## CdZnSn2O6 (space group R3), R3 site ordering, fraction of unlike pairs = 23%
MACE-MPA-0+D3(BJ) (machine-learned potential) results
formation energy from the elements: -1.63 eV atom⁻¹

## Ta3MoSe8, atomically thin sheet
DFT-PBEsol results
remark: doubtful: it includes the strain energy of another functional's geometry
formation energy from the elements: -0.72 eV atom⁻¹

## BaSnZr2O6 (space group Cmcm)
DFT-r2SCAN results
formation energy from the elements: -3.14 eV atom⁻¹

## SbBN2 (space group P-6m2)
rev-vdW-DF2 results
formation energy from the elements: 1.39 eV atom⁻¹

## Rb2InGaSe4 (space group I-42m)
MACE-MPA-0 (machine-learned potential) results
formation energy from the elements: -0.93 eV atom⁻¹

## CsLaNb2O7 (space group P4/mmm)
DFT-PBEsol results
remark: doubtful: it includes the strain energy of another functional's geometry
formation energy from the elements: -3.02 eV atom⁻¹

## HgF (space group I4/mmm)
SevenNet-0+D3(BJ) (machine-learned potential) results
formation energy from the elements: -1.20 eV atom⁻¹
lab value: formation enthalpy = -485 kJ/mol for Hg2F2 (298 K)

## PbSi3C3Sn (space group R3m)
vdW-DF-cx results
formation energy from the elements: 0.01 eV atom⁻¹

## ScLu2AlO6 (space group R3)
BLYP results
remark: doubtful: it includes the strain energy of another functional's geometry
formation energy from the elements: -3.55 eV atom⁻¹

## TiNbSi2 (space group Pmmm)
DFT-PBE results
formation energy from the elements: -0.44 eV atom⁻¹

## Zr2Mn3Fe9As7 (space group P-6)
DFT-PBE results
formation energy from the elements: -0.30 eV atom⁻¹

## Cd3Mg3S5Se (space group P3m1)
DFT-PBE results
remark: doubtful: it includes the strain energy of another functional's geometry
formation energy from the elements: -1.01 eV atom⁻¹

## GaSe (space group I4/mcm)
DFT (LDA) results
formation energy from the elements: -0.41 eV atom⁻¹
lab value: GaSe (phase not stated): formation enthalpy = -161.2 kJ/mol

## SrHfC4 (space group C2/m)
PET-OMat-S (machine-learned potential) results
formation energy from the elements: -0.01 eV atom⁻¹

## Ni4GeSi3 (space group R3)
DFT-PBEsol results
formation energy from the elements: -0.42 eV atom⁻¹

## beta-quartz SiO2
DFT-PBE results
formation energy from the elements: -2.79 eV atom⁻¹
lab value: SiO2 (crII): formation enthalpy = -910.7 kJ/mol (298.15 K, crystalline, low-temperature phase)

## NiVBi2O8 (space group Imm2)
PBE+U results
formation energy from the elements: -1.57 eV atom⁻¹

## AuInNI (space group R3m)
DFT (LDA) results
formation energy from the elements: 0.22 eV atom⁻¹

## NaAlSiO4 (space group P63)
DFT-PBE results
remark: doubtful: it includes the strain energy of another functional's geometry
formation energy from the elements: -2.68 eV atom⁻¹
lab value: NaAlSiO4 (nepheline, P63): formation enthalpy = -497 kcal/mol (298 K)

## TaWS3Se (space group P3m1)
r2SCAN+rVV10 results
remark: doubtful: it includes the strain energy of another functional's geometry
formation energy from the elements: -1.01 eV atom⁻¹

## Hf3Zr3C4 (space group P3m1)
DFT-PBEsol results
formation energy from the elements: -0.79 eV atom⁻¹

## TlPI4 (space group Cmmm)
DFT-r2SCAN results
remark: doubtful: it includes the strain energy of another functional's geometry
formation energy from the elements: -0.30 eV atom⁻¹

## Ca2TiSbO6 (space group P4/mmm)
SevenNet-0 (machine-learned potential) results
formation energy from the elements: -2.47 eV atom⁻¹

## PbSnOCl2 (space group Pmmn)
DFT-PBEsol results
formation energy from the elements: -1.19 eV atom⁻¹

## CuCrS2 (space group P-3m1)
DFT-r2SCAN results
formation energy from the elements: -0.71 eV atom⁻¹

## Sr2LuFeO5 (space group Ima2)
PBE+U results
formation energy from the elements: -3.03 eV atom⁻¹

## Ge3Si3N8 (space group R3)
AM05 results
remark: doubtful: it includes the strain energy of another functional's geometry
formation energy from the elements: -0.60 eV atom⁻¹

## TaNbN2 (space group Fdd2)
PET-OMat-S (machine-learned potential) results
formation energy from the elements: -1.18 eV atom⁻¹

## HfW3Si8 (space group Cmmm)
PET-OMAD-S (machine-learned potential) results
formation energy from the elements: -0.42 eV atom⁻¹

## LaBiAl2O6 (space group I-42m)
AM05 results
remark: doubtful: it includes the strain energy of another functional's geometry
formation energy from the elements: -2.64 eV atom⁻¹

## CaHgZn2S4 (space group P3m1)
MACE-MPA-0 (machine-learned potential) results
formation energy from the elements: -0.85 eV atom⁻¹

## MoOs2Al (space group Fm-3m)
DFT-PBEsol results
formation energy from the elements: -0.14 eV atom⁻¹